First-principles data

monoclinic VHfS<sub>2</sub>Se<sub>2</sub> in Pm / HISS / density of states within about 0.2 eV of the Fermi level 0.261 states/eV per atom / spin polarisation near the Fermi level 50.48 % / largest spin moment on one atom 1.715 μB
orthorhombic CrW<sub>3</sub>B<sub>4</sub> in Imm2 / SevenNet-0 (machine-learned potential) / bulk modulus 248 GPa